BaLaTe2 (space group P4/mmm, no. 123), neutral vacant La site (VLa), supercell size: 32 atoms; r²SCAN (remark: doubtful); electronic DOS in a window of about ±0.4 eV centered on the Fermi energy: 0.397 states/eV per atom
CoGaNiSc (space group F-43m, no. 216), neutral Co-on-Sc antisite defect (CoSc), supercell size: 32 atoms; HSE06; electronic DOS in a window of about ±0.4 eV centered on the Fermi energy: 0.235 states/eV per atom; spin polarisation near the Fermi level: 54.99 %; total magnetic moment per cell: 14 Bohr magnetons; maximum spin magnetic moment on a single atom: 2.322 Bohr magnetons